Calculated properties

## rhombohedral potassium hydride (R3m, rhombohedral)
M06-2X results
theoretical lowest direct band-gap energy E_dir: 6.363 eV

## rhombohedral NaLi2AsBr6 (R-3, rhombohedral)
LDA results
theoretical lowest direct band-gap energy E_dir: 3.128 eV